{"compound": "substitutional F at the O site in a-InGaZnO with In:Ga:Zn = 1:3:2", "system": "defect charge +1, fluoride anion with Ga–F and In–F bonds of 1.84 and 2.42 Å, respectively", "method": "r2SCAN", "remark": "a learned potential made the glass; it settled at another place or with other bonds", "highest defect-mode frequency in the harmonic, fixed-host approximation [1/cm]": 507, "net Bader charge of that fluorine atom [e]": -0.80}